Computed values

Li2CaCeBr8 [#2]
functional: r2SCAN + SOC
r2SCAN gap with the coupling: 1.00 eV

ordered Hf0.5Zr0.5Nb2 [#216]
functional: DFT-r2SCAN
interband ε2 (3 eV): 20
interband ε2 (5 eV): 8.6

Ti2Ru [Cmcm]
functional: DFT-r2SCAN
interband ε2 (0.5 eV): 59
interband ε2 (0.75 eV): 38
interband ε2 (1 eV): 26
interband ε2 (1.25 eV): 30
interband ε2 (1.5 eV): 32
interband ε2 (2 eV): 29

C12H7NO3 [#2]
functional: r2SCAN+rVV10
electrons per atom (filled shells, N 2p): 1.8
band centre from the valence band top (filled shells, N 2p): -7.89 eV

C6H10O6 [#5]
functional: r2SCAN + SOC
valence spin splitting: 0.00 meV
conduction spin splitting: 1 meV

Y3Mg8 [#166]
functional: DFT-r2SCAN
mean interband ε2 from 800 to 2500 nm: 35

CaPb2SnCl8 [#10]
functional: r2SCAN+rVV10
field gradient Vzz (Sn): 3.23 ×10²¹ V/m²
field gradient's asymmetry (Sn): 0.31

Ca2Ag3 [#64]
functional: DFT-r2SCAN
bulk modulus: 49 GPa

C12H20N2O6 [#2]
functional: r2SCAN+rVV10
shear modulus: 8.1 GPa
Young's modulus: 20.7 GPa
Poisson ratio: 0.28
density: 1.49 g/cm³
hydrostatic bulk modulus: 13.5 GPa
universal anisotropy index: 6.0

LaPd2BiSb [#129]
functional: DFT-r2SCAN
quadrupole coupling size (Bi): 394 MHz
highest NQR line (Bi): 65.7 MHz
field gradient Vzz (Sb): 0.46 ×10²¹ V/m²
field gradient's asymmetry (Sb): 0.00
quadrupole coupling size (Sb): 6.00 MHz
highest NQR line (Sb): 1.80 MHz

Ir2AuGa2 [#127]
functional: DFT-r2SCAN
theoretical band gap: 0.00 eV

C12H6F6N2O [C2/c]
functional: r2SCAN+rVV10
electrons per atom (filled shells, C 2p): 2.4
band centre from the valence band top (filled shells, C 2p): -5.17 eV
electrons per atom (filled shells, H 1s): 0.7
band centre from the valence band top (filled shells, H 1s): -5.67 eV
electrons per atom (filled shells, O 2p): 4.3
band centre from the valence band top (filled shells, O 2p): -4.69 eV

Cs3GeAsSe5 [P21/c]
functional: r2SCAN+rVV10
field gradient Vzz (Ge): -9.00 ×10²¹ V/m²
field gradient's asymmetry (Ge): 0.59
quadrupole coupling size (Ge): 42.7 MHz
highest NQR line (Ge): 6.90 MHz
field gradient Vzz (As): -19.2 ×10²¹ V/m²
field gradient's asymmetry (As): 0.39

BaHfGe2O7 [C2]
functional: DFT-r2SCAN
elastic constant (C11): 246 GPa
elastic constant (C12): 64.5 GPa
elastic constant (C13): 89.1 GPa
elastic constant (C22): 135 GPa
elastic constant (C23): 105 GPa
elastic constant (C33): 186 GPa

TaO2 [#88]
functional: r2SCAN + SOC
valence spin splitting: 0.00 meV
valence spin splitting coefficient α: 0.00 eV Å
conduction spin splitting: 0.00 meV
conduction spin splitting coefficient α: 0.00 eV Å

NaSr3CoO6 [R-3c]
functional: r2SCAN+U
mean electron effective mass: 6.10 m_e

RbAsClF3 [#2]
functional: DFT-r2SCAN
nearest neighbours (As–F): 1.76 Å
nearest neighbours (As–Cl): 2.87 Å
nearest neighbours (Rb–F): 2.89 Å

Pd5Bi4 [I4/m]
functional: DFT-r2SCAN
colour CIELAB (L*): 82
colour CIELAB (a*): 0.00
colour CIELAB (b*): 3
colour CIELAB (C*): 3

C16H6O8Zn2 [#15]
functional: r2SCAN+rVV10
field gradient Vzz (Zn): -3.85 ×10²¹ V/m²
field gradient's asymmetry (Zn): 0.83
quadrupole coupling size (Zn): 11.4 MHz
highest NQR line (Zn): 3.09 MHz

Y5Cu2Te2 [#64]
functional: r2SCAN+rVV10
states at the Fermi level: 0.67 per eV per atom

ordered RbI0.6Br0.4 [#12]
functional: r2SCAN+rVV10
mean electron effective mass: 0.37 m_e

Hg2Sn3S8 [#12]
functional: r2SCAN + SOC
valence spin splitting: 0.00 meV
valence spin splitting coefficient α: 0.00 eV Å
conduction spin splitting: 0.00 meV
conduction spin splitting coefficient α: 0.00 eV Å

La7CoPt4 [#8]
functional: DFT-r2SCAN
electrons per atom (filled shells, La 5d): 2.1
band centre from the Fermi level (filled shells, La 5d): -2.23 eV
electrons per atom (filled shells, La 4f): 0.2
band centre from the Fermi level (filled shells, La 4f): -2.20 eV
electrons per atom (filled shells, Co 3d): 8.0
band centre from the Fermi level (filled shells, Co 3d): -1.50 eV

CaMg3Zn4 [#51]
functional: DFT-r2SCAN
interband ε2 (0.5 eV): 148
interband ε2 (0.75 eV): 76
interband ε2 (1 eV): 48
interband ε2 (1.25 eV): 32
interband ε2 (1.5 eV): 24
interband ε2 (2 eV): 15

perovskite LaLuO3
functional: DFT-r2SCAN
mean Bader charge (La): 2.11 e
mean Bader charge (Lu): 2.16 e
mean Bader charge (O): -1.42 e

CaYRu2In4 [Amm2]
functional: DFT-r2SCAN
net magnetic moment: 0.02 μB/atom

Fe2Ru2Ir5 [#12]
functional: DFT-r2SCAN
resistivity times mean free path along worst axis: 16.1 ×10⁻¹⁶ Ω m²

TlInZrCl6 [P-31c]
functional: r2SCAN+rVV10
formation energy: -1.70 eV/atom

Sm3MnAlS7 [#173]
functional: DFT-r2SCAN
bulk modulus: 64 GPa

Y2Pt8Sb [#38]
functional: DFT-r2SCAN
plasma frequency: 3.03 eV
rms Fermi velocity: 3.97 ×10⁵ m/s
resistivity times mean free path: 23.3 ×10⁻¹⁶ Ω m²
lowest plasma frequency: 2.39 eV
highest plasma frequency: 3.47 eV
resistivity times mean free path along best axis: 17.8 ×10⁻¹⁶ Ω m²

CuMnBr4 [#3]
functional: r2SCAN+U+rVV10
volume: 25.4 Å³/atom

neodymium orthoferrite (NdFeO3)
functional: r2SCAN+U
bulk over shear modulus: 2.15
longitudinal sound speed: 6.58 km/s
transverse sound speed: 3.52 km/s
mean sound speed: 3.93 km/s
Debye temperature: 512 K
minimum lattice thermal conductivity: 1.5 W/(m K)